Simulation summary

crystal	system	method	remark	result
CaZrO$_3$ with the perovskite structure	monodomain Pnma phase, (110) film biaxially strained by +2%, pseudocubic setting with a ≤ b, fixed-strain response at 0 K	r2SCAN+rVV10 with PBEsol's Born charges and ε∞	not checked against measurements	large-signal out-of-plane permittivity over ±1 MV/cm 29.9; induced OOP polarization at a bias field of 1 MV/cm 2.56 μC cm⁻²; stored energy density U (E = 1 MV/cm, out of plane) 1.28 J/cm³
rutile TiO$_2$	(001) film strained to take up 25% of its lattice mismatch with SnO$_2$, single-domain P42/mnm phase, ideal rutile frame with a ≤ b, at 0 K and constant strain	LDA	the same calculation in r2SCAN+rVV10 missed its lab check; undoped rutile TiO2 comes out much too soft	large-signal out-of-plane permittivity over ±1 MV/cm 325; induced OOP polarization at a bias field of 1 MV/cm 28.70 μC cm⁻²; stored energy density U (E = 1 MV/cm, out of plane) 11.74 J/cm³
Sr-site-substituted SrTiO$_3$ in the perovskite structure (3 Ba per 4 f.u.)	lowest arrangement found, (001) film clamped to the lattice of SrRuO3, space group P4mm, pseudocubic axes a ≤ b, single domain at 0 K and fixed strain	r2SCAN+rVV10 with PBEsol's Born charges and ε∞	this method missed its lab check; for one orientation of the dopants; the cell is polar, so this may be a frozen ferroelectric's response; omits the quantum motion that keeps real SrTiO3 non-polar	large-signal out-of-plane permittivity over ±1 MV/cm 26.2; electric-field-induced polarisation at 1 MV/cm along the stiffer of the two film-normal directions 2.16 μC cm⁻²; stored energy density U (E = 1 MV/cm, out of plane, stiffer polarity) 1.03 J/cm³
Ti-site-substituted SrTiO$_3$ in the perovskite structure (1 Zr per 4 f.u.)	(001) epilayer with +1% strain along both in-plane directions, space group P1, referred to pseudocubic axes a ≤ b, monodomain, constant strain, 0 K	LDA	the same calculation in r2SCAN+rVV10 missed its lab check; for one orientation of the dopants; seems to include a switch that may be irreversible; the cell is polar, so this may be a frozen ferroelectric's response; omits the quantum motion that keeps real SrTiO3 non-polar	large-signal out-of-plane permittivity over ±1 MV/cm 163; electric-field-induced polarisation at 1 MV/cm along the stiffer of the two film-normal directions 4.59 μC cm⁻²; stored energy density U (E = 1 MV/cm, out of plane, stiffer polarity) 2.18 J/cm³
rutile TiO2 with 1 Al for Ti and 1 Ta for Ti in 8 formula units	lowest arrangement found, (001) film at -2% biaxial strain, space group Cm, the ideal rutile cell's axes a ≤ b, single domain at 0 K and fixed strain	LDA	the same calculation in r2SCAN+rVV10 missed its lab check; the cell is polar, so this may be a frozen ferroelectric's response; undoped rutile TiO2 comes out much too soft	large-signal out-of-plane permittivity over ±1 MV/cm 84.6; electric-field-induced polarisation at 1 MV/cm along the stiffer of the two film-normal directions 7.37 μC cm⁻²; stored energy density U (E = 1 MV/cm, out of plane, stiffer polarity) 3.67 J/cm³
rutile TiO$_2$ with 2 Ti replaced by Sc and 1 oxygen vacancy in a supercell of 8 formula units	most stable configuration found, (001)-oriented film, -2% in-plane biaxial strain, Imm2 symmetry, axes of the ideal rutile cell (a ≤ b), monodomain at 0 K and fixed strain	r2SCAN+rVV10 with PBEsol's Born charges and ε∞	this method missed its lab check; undoped rutile TiO2 comes out much too soft	large-signal out-of-plane permittivity over ±1 MV/cm 41.7; induced OOP polarization at a bias field of 1 MV/cm 3.61 μC cm⁻²; stored energy density U (E = 1 MV/cm, out of plane) 1.80 J/cm³
Ca-alloyed RP Sr$_4$Ti$_3$O$_{10}$ (4 Sr → Ca per 2 f.u.)	lowest arrangement found, stress-free, space group Aea2, the ideal Ruddlesden-Popper cell's axes a ≤ b, single domain at 0 K and fixed strain	PBEsol	the same calculation in r2SCAN+rVV10 missed its lab check; the Ruddlesden-Popper cell can't hold tilts that may lower it; the cell is polar, so this may be a frozen ferroelectric's response	effective dielectric constant along the b axis over a ±1 MV/cm field range 112; induced polarization ΔP$_b$ at 1 MV/cm (E ∥ b, polarity with the weaker response) 7.84 μC cm⁻²; charged energy density for a b-axis field of 1 MV/cm with the dielectrically stiffer polarity 3.46 J/cm³; b-axis polarisation at 1 MV/cm relative to zero field (softer sense) 11.89 μC cm⁻²; ESD at 1 MV/cm along b (softer bias polarity) 6.06 J/cm³
a (100) superlattice of rutile TiO2 and SnO2	1 and 1 cation planes in turn, stress-free, space group Cmm2, the ideal rutile cell's axes, single domain at 0 K and fixed strain	LDA	the same calculation in r2SCAN+rVV10 missed its lab check; the cell is polar, so this may be a frozen ferroelectric's response; undoped rutile TiO2 comes out much too soft	mean out-of-plane relative permittivity over a field sweep of ±1 MV cm⁻¹ 22.1; electric-field-induced polarisation along the stacking direction at 1 MV/cm 1.87 μC cm⁻²; energy storage density at 1 MV/cm perpendicular to the layers 0.93 J/cm³
perovskite SrTiO$_3$ with 1 N and 1 F both substituting for O per 4 formula units	minimum-energy configuration among those sampled, fully optimized, Pm symmetry, a ≤ b ≤ c in pseudocubic notation, monodomain, clamped-cell response at 0 K	r2SCAN+rVV10 with PBEsol's Born charges and ε∞	this method missed its lab check; functionals give different space groups; the cell is polar, so this may be a frozen ferroelectric's response; omits the quantum motion that keeps real SrTiO3 non-polar	effective dielectric constant along the b axis over a ±1 MV/cm field range 105; induced dielectric polarization P$_{ind}$ (E ∥ b, 1 MV/cm) 9.24 μC cm⁻²; ESD at 1 MV/cm along b 4.40 J/cm³
rutile TiO$_2$	(101) film strained 25% of the way to the lattice of WO2, space group P21/c, the ideal rutile cell's axes, single domain at 0 K and fixed strain	LDA	the same calculation in r2SCAN+rVV10 missed its lab check; its symmetry isn't settled; undoped rutile TiO2 comes out much too soft	large-signal out-of-plane permittivity over ±1 MV/cm 282; induced OOP polarization at a bias field of 1 MV/cm 24.88 μC cm⁻²; stored energy density U (E = 1 MV/cm, out of plane) 10.05 J/cm³
perovskite SrTiO$_3$ with 1 Ga and 1 Nb both substituting for Ti per 4 formula units	lowest arrangement found, stress-free, space group P4/m, pseudocubic axes a ≤ b ≤ c, single domain at 0 K and fixed strain	LDA	the same calculation in r2SCAN+rVV10 missed its lab check; functionals disagree on whether it's polar; omits the quantum motion that keeps real SrTiO3 non-polar	effective dielectric constant along the b axis over a ±1 MV/cm field range 95.8; induced dielectric polarization P$_{ind}$ (E ∥ b, 1 MV/cm) 8.40 μC cm⁻²; ESD at 1 MV/cm along b 3.76 J/cm³
B1 MgO with 1 substitutional Be on the Mg sublattice per 16-formula-unit supercell	(001) film at -2% biaxial strain, space group Cm, pseudocubic axes a ≤ b, single domain at 0 K and fixed strain	LDA	not checked against measurements; r2SCAN+rVV10 misses the rise in permittivity seen in real (Be,Mg)O films	large-signal out-of-plane permittivity over ±1 MV/cm 12.0; electric-field-induced polarisation at 1 MV/cm along the stiffer of the two film-normal directions 0.97 μC cm⁻²; stored energy density U (E = 1 MV/cm, out of plane, stiffer polarity) 0.49 J/cm³
perovskite SrTiO$_3$:La,Al (1 La_Sr + 1 Al_Ti per 4 f.u.)	most stable arrangement found, (001)-oriented film, -1% in-plane biaxial strain, P2 symmetry, pseudocubic a ≤ b, monodomain, clamped-cell response at 0 K	LDA	the same calculation in r2SCAN+rVV10 missed its lab check; for one orientation of the dopants; omits the quantum motion that keeps real SrTiO3 non-polar	large-signal out-of-plane permittivity over ±1 MV/cm 57.4; electric-field-induced polarisation at 1 MV/cm along the stiffer of the two film-normal directions 4.97 μC cm⁻²; stored energy density U (E = 1 MV/cm, out of plane, stiffer polarity) 2.44 J/cm³
anatase TiO2 with 1 Ba for Ti and 2 Ta for Ti in 8 formula units	lowest arrangement found, stress-free, space group P2, the ideal anatase cell's axes a ≤ b, single domain at 0 K and fixed strain	r2SCAN+rVV10 with PBEsol's Born charges and ε∞	this method missed its lab check	effective dielectric constant along the b axis over a ±1 MV/cm field range 35.5; induced polarization ΔP$_b$ at 1 MV/cm (E ∥ b, polarity with the weaker response) 2.81 μC cm⁻²; charged energy density for a b-axis field of 1 MV/cm with the dielectrically stiffer polarity 1.37 J/cm³; b-axis polarisation at 1 MV/cm relative to zero field (softer sense) 3.31 μC cm⁻²; ESD at 1 MV/cm along b (softer bias polarity) 1.70 J/cm³
rutile TiO$_2$–SnO$_2$ with (110) superlattice ordering	alternating 2 and 1 cation planes, relaxed to zero stress, space group P2/m, ideal rutile axes with a ≤ b, single-domain response at constant strain and 0 K	LDA	the same calculation in r2SCAN+rVV10 missed its lab check; the rutile cell can't hold a distortion that may lower it; undoped rutile TiO2 comes out much too soft	mean out-of-plane relative permittivity over a field sweep of ±1 MV cm⁻¹ 34.2; electric-field-induced polarisation along the stacking direction at 1 MV/cm 2.94 μC cm⁻²; energy storage density at 1 MV/cm perpendicular to the layers 1.47 J/cm³
Ruddlesden-Popper phase Sr$_2$TiO$_4$	stress-free, space group I4/mmm, the ideal Ruddlesden-Popper cell's axes a ≤ b, single domain at 0 K and fixed strain	PBEsol	the same calculation in r2SCAN+rVV10 missed its lab check	effective dielectric constant along the b axis over a ±1 MV/cm field range 82.1; induced dielectric polarization P$_{ind}$ (E ∥ b, 1 MV/cm) 7.18 μC cm⁻²; ESD at 1 MV/cm along b 3.47 J/cm³
rutile TiO$_2$ with 2 Ti replaced by Al and 2 by Sb in a supercell of 8 formula units	lowest arrangement found, stress-free, space group Cmmm, the ideal rutile cell's axes a ≤ b, single domain at 0 K and fixed strain	PBEsol	the same calculation in r2SCAN+rVV10 missed its lab check; undoped rutile TiO2 comes out much too soft	large-signal permittivity along c over ±1 MV/cm 90.1; polarization change ΔP along c under an applied field of 1 MV/cm 7.89 μC cm⁻²; W$_{st}$ (1 MV/cm, E ∥ c) 3.84 J/cm³
rutile TiO$_2$ with 2 Ti replaced by Al and 1 oxygen vacancy in a supercell of 8 formula units	lowest-energy ordering sampled, (101) thin film, biaxial misfit strain of -1%, P1 structure, undistorted rutile axes, clamped single domain at 0 K	PBEsol	the same calculation in r2SCAN+rVV10 missed its lab check; undoped rutile TiO2 comes out much too soft	large-signal out-of-plane permittivity over ±1 MV/cm 64.4; electric-field-induced polarisation at 1 MV/cm along the stiffer of the two film-normal directions 5.40 μC cm⁻²; stored energy density U (E = 1 MV/cm, out of plane, stiffer polarity) 2.63 J/cm³
rutile TiO$_2$–ZrO$_2$ with (100) superlattice ordering	2 and 2 cation planes in turn, stress-free, space group Pc, the ideal rutile cell's axes, single domain at 0 K and fixed strain	LDA	the same calculation in r2SCAN+rVV10 missed its lab check; the cell is polar, so this may be a frozen ferroelectric's response; undoped rutile TiO2 comes out much too soft	mean out-of-plane relative permittivity over a field sweep of ±1 MV cm⁻¹ 43.4; electric-field-induced polarisation along the stacking direction at 1 MV/cm 3.75 μC cm⁻²; energy storage density at 1 MV/cm perpendicular to the layers 1.88 J/cm³
anatase TiO2 with 1 Ge for Ti in 8 formula units	stress-free, space group P-42m, the ideal anatase cell's axes a ≤ b, single domain at 0 K and fixed strain	r2SCAN+rVV10 with PBEsol's Born charges and ε∞	this method missed its lab check	effective dielectric constant along the b axis over a ±1 MV/cm field range 42.9; induced dielectric polarization P$_{ind}$ (E ∥ b, 1 MV/cm) 3.71 μC cm⁻²; ESD at 1 MV/cm along b 1.85 J/cm³
LaAlO$_3$ with the perovskite structure	(001) film at +3% biaxial strain, space group Imma, pseudocubic axes a ≤ b, single domain at 0 K and fixed strain	LDA	not checked against measurements	large-signal out-of-plane permittivity over ±1 MV/cm 23.2; induced OOP polarization at a bias field of 1 MV/cm 1.96 μC cm⁻²; stored energy density U (E = 1 MV/cm, out of plane) 0.98 J/cm³
anatase-type TiO$_2$ doped with 2 Ti-site V and 2 O-site N per 8 formula units	stress-free P21 cell, most stable atomic arrangement found, axes from the ideal anatase lattice (a ≤ b), evaluated for a single domain at 0 K with strain clamped	r2SCAN+rVV10 with PBEsol's Born charges and ε∞	this method missed its lab check; the cell is polar, so this may be a frozen ferroelectric's response	effective dielectric constant along the b axis over a ±1 MV/cm field range 45.5; induced polarization ΔP$_b$ at 1 MV/cm (E ∥ b, polarity with the weaker response) 3.88 μC cm⁻²; charged energy density for a b-axis field of 1 MV/cm with the dielectrically stiffer polarity 1.93 J/cm³; b-axis polarisation at 1 MV/cm relative to zero field (softer sense) 4.00 μC cm⁻²; ESD at 1 MV/cm along b (softer bias polarity) 2.01 J/cm³
rutile TiO$_2$ with 2 Ti replaced by Sc and 1 oxygen vacancy in a supercell of 16 formula units	lowest-energy ordering found, stress-free lattice, symmetry P1, ideal rutile axes chosen so that a ≤ b, single domain, mechanically clamped response at 0 K	LDA	the same calculation in r2SCAN+rVV10 missed its lab check; the rutile cell can't hold a distortion that may lower it; the cell is polar, so this may be a frozen ferroelectric's response; undoped rutile TiO2 comes out much too soft	large-signal permittivity along c over ±1 MV/cm 217; P(1 MV/cm) − P(0) along c in the stiffer sense 17.40 μC cm⁻²; W$_{st}$ at 1 MV/cm (along c, stiffer sense) 6.46 J/cm³; field-induced polarization at 1 MV/cm along c (softer field polarity) 20.84 μC cm⁻²; energy storage density at 1 MV/cm in the softer direction along the c axis 7.41 J/cm³
Ti-site-substituted SrTiO$_3$ in the perovskite structure (1 Hf per 4 f.u.)	(001) epilayer with 0% strain along both in-plane directions, space group P1, referred to pseudocubic axes a ≤ b, monodomain, constant strain, 0 K	r2SCAN+rVV10 with PBEsol's Born charges and ε∞	this method missed its lab check; for one orientation of the dopants; the cell is polar, so this may be a frozen ferroelectric's response; omits the quantum motion that keeps real SrTiO3 non-polar	large-signal out-of-plane permittivity over ±1 MV/cm 57.2; electric-field-induced polarisation at 1 MV/cm along the stiffer of the two film-normal directions 4.12 μC cm⁻²; stored energy density U (E = 1 MV/cm, out of plane, stiffer polarity) 2.07 J/cm³
Ruddlesden-Popper phase Sr$_3$Ti$_2$O$_7$	(001) film at -3% biaxial strain, space group Ccce, the ideal Ruddlesden-Popper cell's axes a ≤ b, single domain at 0 K and fixed strain	r2SCAN+rVV10 with PBEsol's Born charges and ε∞	this method missed its lab check	large-signal out-of-plane permittivity over ±1 MV/cm 38.5; induced OOP polarization at a bias field of 1 MV/cm 3.32 μC cm⁻²; stored energy density U (E = 1 MV/cm, out of plane) 1.65 J/cm³
perovskite SrTiO3 with 2 Y for Sr and 1 Sr vacancy in 8 formula units	lowest arrangement found, stress-free, space group Pmm2, pseudocubic axes a ≤ b ≤ c, single domain at 0 K and fixed strain	r2SCAN+rVV10 with PBEsol's Born charges and ε∞	this method missed its lab check; the cell is polar, so this may be a frozen ferroelectric's response; omits the quantum motion that keeps real SrTiO3 non-polar	effective dielectric constant along the b axis over a ±1 MV/cm field range 76.7; induced dielectric polarization P$_{ind}$ (E ∥ b, 1 MV/cm) 6.71 μC cm⁻²; ESD at 1 MV/cm along b 3.26 J/cm³
perovskite CaTiO3	(110) film at 0% biaxial strain, space group P-1, pseudocubic axes a ≤ b, single domain at 0 K and fixed strain	LDA	the same calculation in r2SCAN+rVV10 missed its lab check; r2SCAN+rVV10 overestimates undoped CaTiO3's permittivity	large-signal out-of-plane permittivity over ±1 MV/cm 149; induced OOP polarization at a bias field of 1 MV/cm 13.12 μC cm⁻²; stored energy density U (E = 1 MV/cm, out of plane) 5.87 J/cm³
perovskite KTaO3	stress-free, space group Pm-3m, pseudocubic axes a ≤ b ≤ c, single domain at 0 K and fixed strain	PBEsol	the same calculation in r2SCAN+rVV10 missed its lab check; the soft mode is very sensitive to the pseudopotentials	large-signal permittivity along c over ±1 MV/cm 152; polarization change ΔP along c under an applied field of 1 MV/cm 13.36 μC cm⁻²; W$_{st}$ (1 MV/cm, E ∥ c) 4.97 J/cm³
rutile TiO$_2$–SiO$_2$ with (100) superlattice ordering	1 and 1 cation planes in turn, stress-free, space group Cmmm, the ideal rutile cell's axes, single domain at 0 K and fixed strain	PBEsol	the same calculation in r2SCAN+rVV10 missed its lab check; undoped rutile TiO2 comes out much too soft	mean out-of-plane relative permittivity over a field sweep of ±1 MV cm⁻¹ 27.3; electric-field-induced polarisation along the stacking direction at 1 MV/cm 2.33 μC cm⁻²; energy storage density at 1 MV/cm perpendicular to the layers 1.16 J/cm³
LaScO$_3$ with the perovskite structure	(111) film biaxially strained by -2%, P21/c structure, pseudo-cubic cell with a ≤ b ≤ c, single domain, clamped at constant strain, 0 K	r2SCAN+rVV10 with PBEsol's Born charges and ε∞	not checked against measurements	large-signal out-of-plane permittivity over ±1 MV/cm 28.0; induced OOP polarization at a bias field of 1 MV/cm 2.39 μC cm⁻²; stored energy density U (E = 1 MV/cm, out of plane) 1.18 J/cm³
anatase TiO$_2$:Be (1 Be replacing Ti, 1 O vacancy, 12-formula-unit cell)	lowest-energy configuration found, relaxed at zero stress, space group Cm, ideal anatase axes a ≤ b, single domain, clamped, 0 K	r2SCAN+rVV10 with PBEsol's Born charges and ε∞	this method missed its lab check	dielectric constant along a between fields of ±1 MV/cm 43.9; ΔP$_a$ at E = 1 MV/cm 3.80 μC cm⁻²; energy-storage density W at E = 1 MV/cm (E ∥ a) 1.89 J/cm³
B1 MgO with 8 substitutional Be on the Mg sublattice per 16-formula-unit supercell	lowest-energy config. found, stress = 0, SG P1, pseudocubic a ≤ b ≤ c, single domain, 0 K, const. strain	LDA	not checked against measurements; the rock-salt cell is probably only metastable; the rock-salt cell is far from its ideal form; r2SCAN+rVV10 misses the rise in permittivity seen in real (Be,Mg)O films	dielectric constant along a between fields of ±1 MV/cm 9.56; P$_{ind}$ at 1 MV/cm along the less polarizable of +a and −a 0.75 μC cm⁻²; energy storage density at 1 MV/cm along the a axis, in the stiffer sense 0.37 J/cm³; P(1 MV/cm) − P(0) along a in the softer sense 0.76 μC cm⁻²; energy-storage density W at E = 1 MV/cm (E ∥ a, softer sense) 0.38 J/cm³